Within r²SCAN+rVV10, a-Sb6TeSe3 (remark: a learned potential made the glass; this method failed its lab check; its conductivities tend to be low) is found to have a Allen-Feldman thermal conductivity (100 K) of 0.167 W/(m K), a Allen-Feldman thermal conductivity (150 K) of 0.175 W/(m K), a Allen-Feldman thermal conductivity (200 K) of 0.178 W/(m K), a Allen-Feldman thermal conductivity (250 K) of 0.179 W/(m K), a Allen-Feldman thermal conductivity (400 K) of 0.181 W/(m K) and a Allen-Feldman thermal conductivity (500 K) of 0.181 W/(m K).
Within r²SCAN+rVV10, a-(Ti0.58Hf0.37Ge0.05)O2 (remark: a learned potential made the glass) is found to have a density of 6.03 g/cm³.